Simulation summary

Within r2SCAN+rVV10 shifted to the HSE06 gap, K3GaS3 in P21/c is found to have a direct optical absorption onset E_onset at 1 μm⁻¹ of 4.19 eV, a computed blueshift of the absorption onset from the bandgap of 0.18 eV, a direct optical absorption onset E_onset at 10 μm⁻¹ of 4.66 eV, a direct absorption coefficient at 589 nm of 0.00 per μm and a theoretical maximum power conversion efficiency of a 0.5 μm thick solar cell from direct absorption of 0.0 %. Within r2SCAN+rVV10 shifted to the HSE06 gap, C12H8MoN2O4Zn in P21/m is found to have a direct optical absorption onset E_onset at 1 μm⁻¹ of 3.57 eV, a computed blueshift of the absorption onset from the bandgap of 0.09 eV, a direct optical absorption onset E_onset at 10 μm⁻¹ of 3.74 eV, a direct absorption coefficient at 589 nm of 0.00 per μm and a theoretical maximum power conversion efficiency of a 0.5 μm thick solar cell from direct absorption of 1.0 %.